Simulation summary

| Crystal | Space group | Case | Theory | Remark | Result |
|---|---|---|---|---|---|
| aluminium nitride (AlN) | - | Pd-on-Al substitution, lowest-energy configuration for each charge state | r2SCAN | not checked against measurements | relaxation volume (charge -1, Fermi level at the valence band top) 8.5 Å³; relaxation volume (charge -1, Fermi level at the conduction band bottom) 1.7 Å³; slope of the formation energy with tensile biaxial strain in the (001) plane (charge -1, Fermi level at the valence band top) -290 meV/%; slope of the formation energy with tensile strain under uniaxial stress along [100] (charge -1, Fermi level at the valence band top, minimum over orientations) -138 meV/%; slope of the formation energy with tensile strain under uniaxial stress along [100] (charge -1, Fermi level at the valence band top, maximum over orientations) -86 meV/% |
| beta-gallium sesquioxide | - | Pt-on-Ga substitution, lowest-energy configuration for each charge state | r2SCAN | not checked against measurements | relaxation volume (charge -1, Fermi level at the valence band top) 9.6 Å³; relaxation volume (charge -1, Fermi level at the conduction band bottom) 2.3 Å³; slope of the formation energy with tensile biaxial strain in the (001) plane (charge -1, Fermi level at the valence band top) -170 meV/%; slope of the formation energy with tensile strain under uniaxial stress along [100] (charge -1, Fermi level at the valence band top) 6 meV/% |
| elemental silicon (Si) | - | pair made of a B substitutional and a N substitutional, lowest-energy configuration for each charge state | r2SCAN | - | relaxation volume (charge -1, Fermi level at the valence band top) -31.1 Å³; relaxation volume (charge -1, Fermi level at the conduction band bottom) -28.3 Å³; slope of the formation energy with tensile biaxial strain in the (001) plane (charge -1, Fermi level at the valence band top) 238 meV/%; slope of the formation energy with tensile strain under uniaxial stress along [110] (charge -1, Fermi level at the valence band top, minimum over orientations) 37 meV/%; slope of the formation energy with tensile strain under uniaxial stress along [110] (charge -1, Fermi level at the valence band top, maximum over orientations) 187 meV/% |
| 4H-carborundum | - | Cr interstitial defect, in the lowest-energy configuration along its migration path | HSE06 | a doubtful electronic state; not checked against measurements | relaxation volume (charge 0) 7.3 Å³ |
| fluorite-type CoSi2 | Fm-3m | In on Co's site next to a vacancy of Co, in the lowest form on its migration path | PBEsol | not checked against measurements | relaxation volume 11.8 Å³ |
| baddeleyite-type hafnium(IV) oxide | - | pair made of a F-on-O substitution and a N interstitial defect, lowest-energy configuration for each charge state | DD-r2SCAN | the pair may not be bound; not checked against measurements | relaxation volume (charge +2, Fermi level at the valence band top) 2.6 Å³; relaxation volume (charge +2, Fermi level at the conduction band bottom) 5.1 Å³; slope of the formation energy with tensile biaxial strain in the (001) plane (charge +2, Fermi level at the valence band top) -58 meV/%; slope of the formation energy with tensile strain under uniaxial stress along [100] (charge +2, Fermi level at the valence band top) 31 meV/% |
| cubic diamond (carbon) | - | pair made of a vacancy and a H interstitial defect, lowest-energy configuration for each charge state | r2SCAN | - | relaxation volume (charge +1, Fermi level at the valence band top) 2.4 Å³; relaxation volume (charge +1, Fermi level at the conduction band bottom) 3.2 Å³; slope of the formation energy with tensile biaxial strain in the (001) plane (charge +1, Fermi level at the valence band top, minimum over orientations) -121 meV/%; slope of the formation energy with tensile biaxial strain in the (001) plane (charge +1, Fermi level at the valence band top, maximum over orientations) -119 meV/%; slope of the formation energy with tensile strain under uniaxial stress along [110] (charge +1, Fermi level at the valence band top, minimum over orientations) -104 meV/%; slope of the formation energy with tensile strain under uniaxial stress along [110] (charge +1, Fermi level at the valence band top, maximum over orientations) -16 meV/% |
| alpha-aluminum(III) oxide | #167 | pair made of a Cl-on-O substitution and a H interstitial defect, lowest-energy configuration for each charge state | DD-r2SCAN | not checked against measurements | relaxation volume (charge 0) 16.1 Å³; slope of the formation energy with tensile biaxial strain in the (001) plane (charge 0) -540 meV/%; slope of the formation energy with tensile strain under uniaxial stress along [100] (charge 0, minimum over orientations) -209 meV/%; slope of the formation energy with tensile strain under uniaxial stress along [100] (charge 0, maximum over orientations) -170 meV/% |
| β-trisilicon tetranitride | - | pair made of a Mg-on-Si substitution and a missing N atom, lowest-energy configuration for each charge state | DD-r2SCAN | not checked against measurements | relaxation volume (charge +1, Fermi level at the valence band top) 10.6 Å³; relaxation volume (charge +1, Fermi level at the conduction band bottom) 12.8 Å³; slope of the formation energy with tensile biaxial strain in the (001) plane (charge +1, Fermi level at the valence band top) -338 meV/%; slope of the formation energy with tensile strain under uniaxial stress along [100] (charge +1, Fermi level at the valence band top, minimum over orientations) -136 meV/%; slope of the formation energy with tensile strain under uniaxial stress along [100] (charge +1, Fermi level at the valence band top, maximum over orientations) -31 meV/% |
| Al | Fm-3m | Cr on Al's site | RPBE | the same calculation in PBEsol missed its lab check | relaxation volume -6.8 Å³; slope of the formation energy with tensile biaxial strain in the (111) plane 35 meV/%; slope of the formation energy with tensile strain under uniaxial stress along [100] 9 meV/% |
| tantalum trialuminide (Al3Ta) | #139 | off-center Cl_Ta, D0₂₂ phase | r2SCAN | - | relaxation volume (256-site supercell) 9.9 Å³; distance from the defect atom to the nearest Al atom 2.43 Å; displacement of the Cl defect atom from the center of its site 0.97 Å; Bader charge of the Cl defect atom -1.31 e |
| wurtzite GaN | P63mc | N on Ga's site, in its lowest form at each charge | r2SCAN | not checked against measurements | relaxation volume (charge +2, Fermi level at the valence band top) 0.2 Å³; relaxation volume (charge +2, Fermi level at the conduction band bottom) 11.6 Å³; slope of the formation energy with tensile biaxial strain in the (001) plane (charge +2, Fermi level at the valence band top) -134 meV/%; slope of the formation energy with tensile strain under uniaxial stress along [100] (charge +2, Fermi level at the valence band top, minimum over orientations) -95 meV/%; slope of the formation energy with tensile strain under uniaxial stress along [100] (charge +2, Fermi level at the valence band top, maximum over orientations) 55 meV/% |
| monoclinic zirconium(IV) oxide | #14 | Fe-on-Zr substitution, lowest-energy configuration for each charge state | HSE06 | not checked against measurements | relaxation volume (charge -2, Fermi level at the valence band top) 1.8 Å³; relaxation volume (charge -2, Fermi level at the conduction band bottom) 2.9 Å³ |
| germanium (Ge) | - | pair made of a Te substitutional and a vacancy, in the lowest-energy configuration along its migration path | r2SCAN | this method missed its lab check | relaxation volume (charge -2, Fermi level at the valence band top) -5.7 Å³; relaxation volume (charge -2, Fermi level at the conduction band bottom) -20.6 Å³ |
| MnP-type nickel monosilicide | - | vanadium-on-Ni substitution | RPBE | not checked against measurements | relaxation volume 5.6 Å³; local moment on the solute 0.0 μB; change in the total moment from the defect 0.0 μB; slope of the formation energy with tensile biaxial strain in the (001) plane -1 meV/%; slope of the formation energy with tensile strain under uniaxial stress along [100] -41 meV/% |
| α-quartz SiO2 | P3221 | S on O's site, in its lowest form at each charge | r2SCAN | not checked against measurements | relaxation volume (charge 0) 20.0 Å³; slope of the formation energy with tensile biaxial strain in the (001) plane (charge 0) -87 meV/%; slope of the formation energy with tensile strain under uniaxial stress along [100] (charge 0, minimum over orientations) -61 meV/%; slope of the formation energy with tensile strain under uniaxial stress along [100] (charge 0, maximum over orientations) -22 meV/% |